compound & case & theory & remark & estimated residual outward kinetic energy of HfF4 after escape, for a recoil energy of 22.13 eV [eV] \\
\hline
reconstructed m-HfO2(001) (initially bare) with 11.4 per nm² of O→2 F substitutions & recoil ejection of HfF from the surface, HfF (bridging ligands included) kicked normal to and out of the surface, 3 Hf-O, 3 Hf-F and 1 F-Hf bonds to the surface, Hf lying 1.41 Å below the top atom, 1.06 nm² lateral cell, 0 K & r2SCAN molecular dynamics & not checked against measurements; may be off, as the trajectory didn't conserve energy well & 1.13 \\